Computed values

Cs7Fe4S8 in No. 9 by r²SCAN+rVV10 => magnetisation 0.14 T
EuK3O7Si2 in No. 194 by DFT (r2SCAN) => volume 16.2 Å³/atom
Cu2Ni in No. 8 by DFT (r2SCAN) => electrons per atom (filled shells, Ni 3d) 8.9, band centre from the Fermi level (filled shells, Ni 3d) -1.61 eV, electrons per atom (filled shells, Cu 3d) 9.8, band centre from the Fermi level (filled shells, Cu 3d) -2.98 eV
Cs2ScTe4Y in No. 10 by r²SCAN shifted to the HSE06 gap with spin–orbit coupling => theoretical onset above band gap 0.66 eV, onset of direct absorption at 10 per μm 2.41 eV, direct absorption at 589 nm 1.2 per μm, efficiency of an ideal solar cell 0.5 μm thick by direct absorption 15.2 %
MgPd2Te in P4/mmm by DFT (r2SCAN) => field gradient Vzz (Mg) -1.58 ×10²¹ V/m², field gradient's asymmetry (Mg) 0.00, quadrupole coupling size (Mg) 7.60 MHz, highest NQR line (Mg) 2.28 MHz, field gradient Vzz (Pd) 3.88 ×10²¹ V/m², field gradient's asymmetry (Pd) 0.00
Sn2WF8 in C2/m by r²SCAN+U+rVV10 => gap slope with pressure -103 meV/GPa, theoretical gap slope with log volume 2.14 eV, theoretical least direct gap slope with log volume 2.14 eV, log moment slope with log volume 0.01, hydrostatic bulk modulus 20.8 GPa
C14H28CoN2O12 in No. 2 by r²SCAN+U+rVV10 => elastic constant (C11) 29.7 GPa, elastic constant (C12) 10.8 GPa, elastic constant (C13) 16.6 GPa, elastic constant (C22) 26.3 GPa, elastic constant (C23) 8.4 GPa, elastic constant (C33) 42.5 GPa
F6Mn2Na4O7P2 in No. 13 by r²SCAN+U => elastic constant (C11) 96.9 GPa, elastic constant (C12) 31.4 GPa, elastic constant (C13) 43.5 GPa, elastic constant (C22) 72.8 GPa, elastic constant (C23) 41.8 GPa, elastic constant (C33) 103 GPa
Rb3SbSe4 in No. 217 by r²SCAN with spin–orbit coupling => r2SCAN gap with the coupling 1.88 eV
MgHfIrZn in F-43m by DFT (r2SCAN) => mean Bader basin volume (Mg) 5.3 Å³, mean Bader basin volume (Hf) 13.8 Å³, mean Bader basin volume (Ir) 29.4 Å³, mean Bader basin volume (Zn) 17.6 Å³
IrPdPt6 in No. 123 by DFT (r2SCAN) => plasma frequency 6.28 eV, rms Fermi velocity 4.05 ×10⁵ m/s, resistivity times mean free path 5.84 ×10⁻¹⁶ Ω m², lowest plasma frequency 5.33 eV, highest plasma frequency 6.70 eV, resistivity times mean free path along best axis 5.30 ×10⁻¹⁶ Ω m²
Br8Ca3In2 in No. 12 by r²SCAN+rVV10 => energy above hull 40 meV/atom, cohesive energy 3.61 eV/atom, density 3.52 g/cm³